gas-phase bond cleavage in NbFCl₂⁻ yielding NbFCl + Cl⁻; ωB97M-V//ωB97X-D3(BJ) (remark: not checked against measurements); ΔE of dissociation at 0 K: 2.58 eV
gas-phase dissociation GeMe2(OMe)2⁺ → GeMe(OMe)2⁺ + CH3; ωB97M-V//ωB97X-D3(BJ) (remark: not checked against measurements); ΔE of dissociation at 0 K: 1.02 eV
the gas-phase dissociation CrCl⁻ → Cr + Cl⁻; ωB97M-V//ωB97X-D3(BJ) (remark: not checked against measurements; a ground state's spin is unsure); ΔE of dissociation at 0 K: 1.38 eV
gas-phase dissociation GaMe2(OMe)⁺ → GaMe(OMe)⁺ + CH3; ωB97M-V//ωB97X-D3(BJ) (remark: not checked against measurements); ΔE of dissociation at 0 K: 0.95 eV
gas-phase dissociation GaMe2(SMe)⁻ → GaMe2 + SMe⁻; ωB97M-V//ωB97X-D3(BJ) (remark: not checked against measurements); ΔE of dissociation at 0 K: 1.87 eV
the gas-phase dissociation SiCl(OH)3⁻ (in loosely held pieces) → Si(OH)3 + Cl⁻; ωB97M-V//ωB97X-D3(BJ) (remark: not checked against measurements; the ion is at best metastable); ΔE of dissociation at 0 K: 1.25 eV
reaction Ti(NCO)₄⁺(g) → Ti(NCO)₃(g) + NCO⁺(g); ωB97M-V//ωB97X-D3(BJ) (remark: not checked against measurements); ΔE of dissociation at 0 K: 4.97 eV
unimolecular decomposition CF₃CN⁻ → N + CF₃C⁻ in vacuum, parent molecule: trifluoroacetonitrile; ωB97M-V//ωB97X-D3(BJ) (remark: not checked against measurements); ΔE of dissociation at 0 K: 6.77 eV
gas-phase dissociation SnEt2⁺ → SnEt + C2H5⁺; ωB97M-V//ωB97X-D3(BJ) (remark: not checked against measurements); ΔE of dissociation at 0 K: 2.77 eV
NCO loss from the weakly bound gas-phase complex PH₂(NCO)⁻ to give PH₂⁻; ωB97M-V//ωB97X-D3(BJ) (remark: not checked against measurements); ΔE of dissociation at 0 K: 2.59 eV
gas-phase dissociation AlMe3(AsH3)⁺ → AlMe3⁺ + AsH3; ωB97M-V//ωB97X-D3(BJ) (remark: not checked against measurements); ΔE of dissociation at 0 K: 0.94 eV
gas-phase dissociation BMe(NMe3)⁺ → B(NMe3)⁺ + CH3; ωB97M-V//ωB97X-D3(BJ) (remark: not checked against measurements); ΔE of dissociation at 0 K: 3.40 eV
gas-phase dissociation AlMe2(SiMe3)⁺ → AlMe(SiMe3)⁺ + CH3; ωB97M-V//ωB97X-D3(BJ) (remark: not checked against measurements); ΔE of dissociation at 0 K: 1.51 eV
gas-phase dissociation BMeCl2⁺ → BMeCl + Cl⁺; ωB97M-V//ωB97X-D3(BJ) (remark: not checked against measurements); ΔE of dissociation at 0 K: 7.39 eV
gas-phase dissociation SnMe(OH)3⁻ → SnMe(OH)2⁻ + OH; ωB97M-V//ωB97X-D3(BJ) (remark: not checked against measurements); ΔE of dissociation at 0 K: 2.07 eV
the gas-phase dissociation CF3CH2CHF2⁻ (rearranged) → CHF2CH2CF2 + F⁻, parent molecule: 1,1,1,3,3-pentafluoropropane; ωB97M-V//ωB97X-D3(BJ) (remark: not checked against measurements; the ion is at best metastable); ΔE of dissociation at 0 K: 1.67 eV
gas-phase dissociation AsH2(OSiMe3)⁺ → AsH(OSiMe3)⁺ + H; ωB97M-V//ωB97X-D3(BJ) (remark: not checked against measurements); ΔE of dissociation at 0 K: 1.71 eV
gas-phase dissociation PEt2⁺ → PEt + C2H5⁺; ωB97M-V//ωB97X-D3(BJ) (remark: not checked against measurements); ΔE of dissociation at 0 K: 3.56 eV
CHF₂ elimination from gaseous CF₃CF₂CHF₂⁺ yielding C₂F₅⁺, parent molecule: 1,1,1,2,2,3,3-heptafluoropropane; ωB97M-V//ωB97X-D3(BJ) (remark: not checked against measurements); ΔE of dissociation at 0 K: 1.35 eV
gas-phase bond cleavage in GeBrI₃⁻ yielding GeI₃ + Br⁻; ωB97M-V//ωB97X-D3(BJ) (remark: not checked against measurements); ΔE of dissociation at 0 K: 2.22 eV
reaction W(CO)₅(N₂)⁺(g) → W(CO)₄(N₂)(g) + CO⁺(g); ωB97M-V//ωB97X-D3(BJ) (remark: not checked against measurements; far from the other functionals); ΔE of dissociation at 0 K: 8.25 eV
unimolecular decomposition WOCl⁻ → O + WCl⁻ in vacuum; ωB97M-V//ωB97X-D3(BJ) (remark: not checked against measurements; a ground state's spin is unsure); ΔE of dissociation at 0 K: 7.74 eV
the gas-phase dissociation W(CO)3(NH3)⁻ → W(CO)3⁻ + NH3; ωB97M-V//ωB97X-D3(BJ) (remark: not checked against measurements); ΔE of dissociation at 0 K: 0.78 eV
unimolecular decomposition SbH₂Cl⁻ → Cl + SbH₂⁻ in vacuum; ωB97M-V//ωB97X-D3(BJ) (remark: not checked against measurements); ΔE of dissociation at 0 K: 2.84 eV
gas-phase dissociation AlMe2(NH3)⁺ → AlMe(NH3)⁺ + CH3; ωB97M-V//ωB97X-D3(BJ) (remark: not checked against measurements); ΔE of dissociation at 0 K: 3.76 eV
gas-phase dissociation Ru(NMe2)⁻ → Ru⁻ + NMe2; ωB97M-V//ωB97X-D3(BJ) (remark: not checked against measurements; spin-contaminated; an atom's spin-orbit lowering may be too small); ΔE of dissociation at 0 K: 2.06 eV
the gas-phase dissociation IrH(PF3)⁻ → Ir(PF3) + H⁻; ωB97M-V//ωB97X-D3(BJ) (remark: not checked against measurements; includes a large, rough spin-orbit shift); ΔE of dissociation at 0 K: 4.21 eV
gas-phase dissociation Si(OH)(OMe)3⁺ → Si(OMe)3 + OH⁺; ωB97M-V//ωB97X-D3(BJ) (remark: not checked against measurements); ΔE of dissociation at 0 K: 9.22 eV
unimolecular decomposition CoHCl₂⁻ → H + CoCl₂⁻ in vacuum; ωB97M-V//ωB97X-D3(BJ) (remark: not checked against measurements); ΔE of dissociation at 0 K: 1.95 eV
gas-phase dissociation CH2SiMe3⁻ → SiMe3 + CH2⁻, parent molecule: trimethylsilylmethyl radical; ωB97M-V//ωB97X-D3(BJ) (remark: not checked against measurements); ΔE of dissociation at 0 K: 4.65 eV
gas-phase bond cleavage in TaF₅(AsH₃)⁻ yielding TaF₄(AsH₃) + F⁻; ωB97M-V//ωB97X-D3(BJ) (remark: not checked against measurements); ΔE of dissociation at 0 K: 3.70 eV
gas-phase dissociation BBr3(OMe2)⁻ (in loosely held pieces) → BBr2(OMe2)⁻ (as loosely held pieces) + Br; ωB97M-V//ωB97X-D3(BJ) (remark: not checked against measurements); ΔE of dissociation at 0 K: 4.90 eV